r2SCAN predicts that B$_4$CrTi (P6/mmm) has a mean imaginary part of the interband dielectric function from 800 to 2500 nm of 37.
r2SCAN predicts that Nb14WGa (P4/mmm) has a mean imaginary part of the interband dielectric function from 800 to 2500 nm of 57.
r2SCAN gives titanium monoarsenide (TiAs) (P6$_3$/mmc) a mean imaginary part of the interband dielectric function from 800 to 2500 nm of 35.
r2SCAN+rVV10 gives CoSeTe (P3m1) a mean imaginary part of the interband dielectric function from 800 to 2500 nm of 24.